First-principles data

A substitutional Se impurity at the Te site (SeTe) (3-fold site) in rhombohedral Sb4Te3 (space group R-3m, rhombohedral) (dopant: Se, 8.33%) was studied in DFT-HSE06 (remark: doubtful: the k-points may have missed a band edge, or a crossing of bands), where its calculated gap between filled and empty levels equals 0.050 eV.